Simulation summary

We ran WC on MgZn2O3 (P-3m1) ((0001) plane strained biaxially by +1.6%) and found that its E_strain is 4.796 meV per atom and its mean in-plane normal stress in the tension-positive convention is 5.299 GPa.